Computed values

tetragonal CaHgC4N4S4 (I-4, #82); DD-RSH-CAM; calculated minimum vertical band gap: 4.891 eV